r²SCAN predicts that Pd7Zr3 (C2/m, monoclinic) has an average interband ε₂ between 800 and 2500 nm of 28.
r2SCAN shifted to the HSE06 gap predicts that RuCr2Se4 (P-1, triclinic) has a calculated optical absorption onset relative to Eg of 0.20 eV, a direct absorption onset at α = 10 μm⁻¹ of 1.22 eV, an absorption coefficient at 589 nm from direct transitions of 29 per μm and a η_max of an ideal 0.5 μm thick solar cell (direct transitions only) of 18.5 %.
r2SCAN+rVV10 gives TbNdTl2S4 (P2/m, monoclinic) an electron band mass of 0.93 m0.
r²SCAN gives IrCo3Zr4 (Pmmm, orthorhombic) a stiffness matrix element C44 of 66.6 GPa, a stiffness matrix element C55 of 67.7 GPa and a stiffness matrix element C66 of 69.6 GPa.
r2SCAN+rVV10 predicts that ZnCeFrTe3 (Cmcm, orthorhombic) has a Ce 5d PDOS per atom integrated over occupied states of 1.9, a Ce 4f PDOS per atom integrated over occupied states of 1.3, a normalized first moment of the occupied Ce 4f projected density of states about the VBM of -0.18 eV, a Zn 3d PDOS per atom integrated over occupied states of 10, a normalized first moment of the occupied Zn 3d projected density of states about the VBM of -7.44 eV and a Te 5s PDOS per atom integrated over occupied states of 1.8.
r²SCAN gives Zr3HfSc4N8 (R-3m, rhombohedral) an average volume of scandium atoms by Bader partitioning of 8.9 Å3, an average volume of hafnium atoms by Bader partitioning of 10.9 Å3, an average volume of zirconium atoms by Bader partitioning of 11.1 Å3 and an average volume of nitrogen atoms by Bader partitioning of 13.3 Å3.
r²SCAN predicts that Ag2Mg4Ba (R-3m, rhombohedral) has a CIE 1976 lightness of 90, an a* of -2, a b* of 0.00 and a metric chroma C*ab of 2.
r²SCAN predicts that Y3Mg3Cu2Ag (P-62m) has an ε″ (interband, 3 eV) of 8.6 and an ε″ (interband, 5 eV) of 6.0.
r²SCAN predicts that Sr2Mg3AgSn4 (P-4m2) has a ħω_p of 4.04 eV, a Fermi velocity vF (rms) of 7.81 ×10⁵ m/s, a ρ·λ of 26.6 ×10⁻¹⁶ Ω m², a lowest plasma frequency ωp of 1.49 eV, a highest plasma frequency ωp in any direction of 4.84 eV and a figure of merit ρλ along the optimal transport axis of 19.0 ×10⁻¹⁶ Ω m².
r²SCAN predicts that GaIn4Mg15 (P4/mmm, tetragonal) has a bulk elastic modulus of 45 GPa.
r2SCAN + spin-orbit coupling gives PbLiRbO3 (P21/m, monoclinic) a band gap Eg including spin-orbit coupling (r2SCAN) of 1.75 eV.
r²SCAN predicts that Pt2CaB2C (I4/mmm, tetragonal) has a PDOS(EF) of calcium 3d orbitals per eV per atom of Ca of 0.096, a PDOS(EF) of platinum 5d orbitals per eV per atom of Pt of 0.13, a PDOS(EF) of boron 2p orbitals per eV per atom of B of 0.073 and a PDOS(EF) of carbon 2p orbitals per eV per atom of C of 0.070.